First-principles data

derived from HSE06 under pressure (with r²SCAN's cells and pressures) gives Ca2NdNbO6 (P21) (remark: 4f levels left out) a narrowing of the HSE06 offset between the smallest direct gap and the bandgap at +1% volumetric strain of 2.3 meV.